Computed values

crystal; space group; case; expt.; theory; remark; result
PtPdSn4; #123; Au(Pt) center, 1 in 4; -; OFR2; doubtful: it includes the strain energy of another functional's geometry; substitution energy E_sub 1.12 eV
AgCd2GaSe4; #8; (010)-oriented surface, 6.3 Å film; -; HSE06 hybrid DFT; -; CBM depth below vacuum 3.81 eV
TiPt4Pd3Si8; #6; V(Si)^{0} center (site 7 of 8), 32-atom cell; -; GGA-PBEsol; -; density of states N(E) averaged over approximately EF ± 0.4 eV 0.403 states/eV per atom
Sn3Ge7Si6; #8; Si(Ge)^{0} center (site 1 of 7), 48-atom cell; -; AM05; -; calculated ε(lowest unoccupied) − ε(highest occupied) 0.000 eV
CaZn2Ga3; #191; Ni(Zn) center, 1 in 12; -; r2SCAN meta-GGA; -; "lattice parameter a 5.562 angstrom; unit-cell parameter c 4.097 angstrom; mean dopant–neighbour distance over the 6 closest atoms 2.508 angstrom; relative change in volume per atom -1.613 %"
Zn2Si2Bi3P; P1; -; -; HSE06 hybrid DFT; -; calculated bandgap energy 0.36 eV
HgZn3S3Te; Cm; -; -; MACE-MPA-0+D3(BJ) (machine-learned potential); -; cell volume per atom 22.4 Å³/atom
Cu3Au-type Pt3Sn; -; Zn(Sn) center, 25% Zn; -; r2SCAN meta-GGA; -; density of states N(E) averaged over approximately EF ± 0.4 eV 0.485 states/eV per atom
Zr2Zn3Ga3; #47; Si(Ga) center (next to 2 Ga, 6 Zn and 4 Zr), 1 in 12; -; GGA-PBEsol; -; substitution energy E_sub 0.11 eV
InAl5; #123; -; -; GAM; without LO-TO splitting; highest optical phonon frequency at Γ 373 1/cm
CaMgScIn; #216; Li(Mg) center, 1 in 8; -; GGA-PBEsol; -; substitution energy E_sub 0.06 eV
Zr2MoN3; #12; -; -; HSE06 hybrid DFT; -; density of states N(E) averaged over approximately EF ± 0.4 eV 0.232 states/eV per atom
BaPdSbO6; #149; Pd(i)^{0} center, 27-atom cell, from the pure elements; -; GGA-PBEsol; -; formation enthalpy -2.04 eV
KMnCl3 (potassium manganese chloride); #140; V(Cl)^{0} center (2-fold site), 30-atom cell; -; HSE06 hybrid DFT; doubtful; "total spin magnetic moment of the cell 0.000 Bohr magnetons; largest on-site spin moment 4.505 Bohr magnetons"
Co8BC3; C2/m; -; -; r2SCAN meta-GGA; -; "average nearest-neighbor distance around C (CN = 6) 1.890 angstrom; average nearest-neighbor distance around B (CN = 6) 1.945 angstrom"
FeIr2Co4; #38; -; -; PBEsol+DMFT; -; "max. long-lived d moment (PM state) 2.203 Bohr magnetons; largest instantaneous d-shell magnetic moment 2.606 Bohr magnetons"
Sr2AuSb; #225; (110)-oriented surface, 8.2 Å film; -; GGA-PBEsol; -; IP 3.14 eV
V2Pd; #129; (100)-oriented surface, 7.4 Å film; -; GGA-PBEsol; -; workfunction 4.11 eV
Cs4Ga2H8ClF; #139; -; -; GGA-PBEsol; -; ΔHf -0.55 eV per atom
Sn3Ge3Si; Cm; neutral Si vacancy (next to 1 Ge, 1 Si and 2 Sn), 42-atom cell, from the pure elements; -; PET-OMAD-S (machine-learned potential); doubtful: a label or description may not fit the structure that was computed; formation enthalpy 1.13 eV
Ta2Mo2C3; #12; (010)-oriented surface, 4.6 Å film; -; AM05; doubtful; density of states N(E) averaged over approximately EF ± 0.2 eV 0.584 states/eV per atom
TiMo2; #164; (10-11)-oriented surface, 8.9 Å film; -; GGA-PBEsol; -; surface energy σ 2.91 J m-2
C54 titanium digermanide; #70; (001)-oriented surface, 10.9 Å film; -; r2SCAN meta-GGA; -; workfunction 4.17 eV
A15 chromium; -; -; Cr (bcc, Im-3m): band gap 0 eV (a metal, no gap); vdW-DF3-opt2; -; calculated bandgap energy 0.00 eV
V4Cr3; Cm; (010) surface, 4.3 Å film; -; HSE06 hybrid DFT; -; workfunction 3.57 eV
MgLaNO; #29; Bi(Mg) center, 1 in 8; -; AM05; doubtful: it includes the strain energy of another functional's geometry; substitution energy E_sub 5.00 eV
LaYO2Te; #107; (100)-oriented surface, 8.0 Å film; -; MACE-MPA-0 (machine-learned potential); -; surface energy σ 0.75 J m-2
Sn5SSe4; #139; (001)-oriented surface, 14.8 Å film; -; HISS; -; calculated smallest direct gap 0.409 eV
HfNb2TiO8; #35; -; -; GGA-PBEsol; -; cell volume per atom 11.6 Å³/atom
SbS2; #12; atomically thin sheet, 1 layer; -; TM; doubtful: it includes the strain energy of another functional's geometry; ΔHf -0.18 eV per atom
Na3GaI4; #139; (100)-oriented surface, 6.4 Å film; -; GGA-PBEsol; -; IP 4.92 eV
SrS2O6; -; Cl substituting for S in a sheet, 25% Cl; -; MS2; doubtful; IP 6.85 eV